## a-InGaZnO (In:Ga:Zn = 1:1:4), Zn atom (bonded to 4 O; 3.92 Å from the defect) at an O vacancy (charge 0; the missing O was bonded to 1 In and 3 Zn; nearest metals Zn at 1.5 Å, Zn at 1.7 Å, Zn at 1.8 Å, In at 2.3 Å and Zn at 3.3 Å)
HSE06 on r2SCAN geometries results
remark: such values missed their lab check; a learned potential made the glass
quadrupole coupling C_Q of ⁶⁷Zn: 18.3 MHz

## C (Fd-3m), O on C's site next to a vacancy of C, charge 0, spin 1, about C3v symmetry, nucleus: C with 4 C at 1.49 to 1.55 Å, 1.49 Å from the atom with the most spin, mean of 3 alike
DD-PBE0 on HSE06 geometries results
isotropic ¹³C hyperfine coupling a: -9.23 MHz
axial ¹³C hyperfine coupling b (A∥ = a + 2b): 0.65 MHz
net spin on the atom (in its Voronoi cell): -0.006 electrons

## gas-phase dissociation GeH2(SMe2)⁺ → GeH(SMe2)⁺ + H
ωB97M-V//ωB97X-D3(BJ) results
remark: not checked against measurements
dissociation energy at 0 K: 1.91 eV

## a 4-layer stack of MoS2 in AbA BcB CbC AcA stacking, sites lettered from the bottom, anions in capitals
HSE06 on r2SCAN+rVV10 geometries results
remark: not checked against measurements
share of the conduction band minimum on layer 1 from the bottom: 50 %
share of the conduction band minimum on layer 2 from the bottom: 0.00 %
share of the conduction band minimum on layer 3 from the bottom: 0.00 %
share of the conduction band minimum on layer 4 from the bottom: 50 %